1. rock-salt HfN (Fm-3m), dilute Cu solute: r2SCAN (remark: it replaces Hf; with a chemical potential of -1.16 eV for the replaced atom) heat of solution from its element 2.16 eV
2. YNi2 (Fd-3m), (100) surface, ending in half a plane of Y over 2 Ni: r2SCAN surface energy 1.57 J/m²
3. SnTe2S6 (C2/m), (20-1) surface, ending in 2 S over S: r2SCAN+rVV10 outer atoms move out from slab middle (S) 0.02 Å
4. Si2ON2 (Cmc21), V on Si's site: HSE06 zero phonon line (electron capture at charge 0) 3.34 eV, relaxation energy (electron capture at charge 0) 0.98 eV, mean phonon energy (electron capture at charge 0) 114 meV, lower bound on the Huang Rhys factor (electron capture at charge 0) 8.6, classical barrier to nonradiative capture (electron capture at charge 0) 1.42 eV, emission peak if radiative (electron capture at charge 0) 2.36 eV
5. silver magnesium indium selenide AgMg2InSe4 (#8), In_Mg, site 2a at 0.23 0 0.58: r2SCAN+rVV10 with HSE06 band edges transition level above valence band (+1/0) 1.13 eV, transition level below conduction band (+1/0) 0.03 eV
6. SnSiSe3 (#14), Si_i: r2SCAN+rVV10 with HSE06 band edges (remark: further charges may be stable) transition level above valence band (+2/0) 0.87 eV, transition level below conduction band (+2/0) 1.34 eV
7. zinc-blende ZnSe (#216), V_Zn–V_Se complex: r2SCAN binding energy (positive if they attract) (v_Se(+2) + v_Zn(-2) → v_Se–v_Zn(0)) 2.04 eV, binding energy (positive if they attract) (v_Se(0) + v_Zn(-2) → v_Se–v_Zn(-2)) 0.85 eV
8. tetragonal garnet calcium metagermanate, Li_Ca, site 8c at 0 0 0, in the growth that favours it most: r2SCAN with HSE06 band edges formation energy with Fermi level in mid gap 1.04 eV
9. Sc6As2S (#12): r2SCAN net moment 0.00 μB per atom
10. gold tin fluoride Au2SnF8 (#2), (1-11)-oriented surface, terminated by F over F and AuF: r2SCAN+rVV10 outer atoms move out from slab middle (F) -0.23 Å
11. nickel rhodium arsenide NiRhAs (#129), (100)-oriented surface, terminated by NiRhAs over NiRhAs: r2SCAN tensile surface stress averaged over directions 1.3 N/m
12. VSiO(PO4)2 (#130): r2SCAN+U energy above hull 6 meV/atom, density 3.04 g/cm³
13. cadmium beryllium sulfide Cd3BeS4 (#121), (102)-oriented surface, terminated by S over Cd3BeS2, from the bulk band edges: HSE06 electron affinity 4.02 eV
14. alpha-magnesium nitride, substitutional vanadium on the Mg site: r2SCAN with HSE06 band edges (remark: further charges may be stable) emission width at 300 K (hole capture at charge +2) 0.59 eV
15. orthorhombic lanthanum scandate (#62), O_i: HSE06 transition level above valence band (+1/0) 0.42 eV, transition level below conduction band (+1/0) 5.43 eV, transition level above valence band (0/-2) 2.56 eV, transition level below conduction band (0/-2) 3.29 eV
16. C7H7KO6S (#2), (010)-oriented surface, terminated by H over O, from the bulk band edges: r2SCAN+rVV10 ionization potential 6.70 eV
17. wurtzite gallium nitride (#186), Ca_Ga–C_Ga complex: HSE06 binding energy (positive if they attract) (C_Ga(+1) + Ca_Ga(0) → C_Ga–Ca_Ga(+1)) 1.86 eV, binding energy (positive if they attract) (C_Ga(+1) + Ca_Ga(-1) → C_Ga–Ca_Ga(0)) 1.53 eV
18. zircon-type hafnium silicate, C hopping between interstitial positions, charge state -2: CCSD(T) embedded in RPA+ (remark: this method missed its lab check) migration barrier (along [1 0 0]) 1.22 eV
19. cobalt gallium germanide Co3GaGe2 (#191), (10-11)-oriented surface, terminated by a half layer of Co over Ge: r2SCAN surface energy 1.80 J/m²
20. calcium iron oxide Ca2Fe7O11 (#12), (001)-oriented surface, terminated by a half layer of O over Fe and O: r2SCAN tensile surface stress averaged over directions 1.0 N/m
21. AgAsSeO6 (#149), (10-10)-oriented surface, terminated by AgO2 over As, from the bulk band edges: HSE06 electron affinity 5.89 eV
22. Mg2GeO4 (Pnma), Ge on Mg's site, site 4c at 0.22 0.25 0.49, in the growth that favours it most: r2SCAN with HSE06 band edges (remark: further charges may be stable) formation energy with Fermi level at valence band top (charge +2) -5.12 eV, formation energy with Fermi level at valence band top (charge +1) -1.20 eV, formation energy with Fermi level at valence band top (charge 0) 2.27 eV
23. lithium barium rhenium nitride LiBa2ReN4 (#11), C_N, site 2e at 0.38 0.25 0.63: r2SCAN with HSE06 band edges zero phonon line (electron capture at charge 0) 1.53 eV, relaxation energy (electron capture at charge 0) 0.42 eV, mean phonon energy (electron capture at charge 0) 59 meV, lower bound on the Huang Rhys factor (electron capture at charge 0) 7.1, classical barrier to nonradiative capture (electron capture at charge 0) 0.73 eV, emission peak if radiative (electron capture at charge 0) 1.11 eV
24. BaZn2P2 (I4/mmm), (101) surface, ending in half a plane of Ba over Zn: r2SCAN surface energy 0.68 J/m²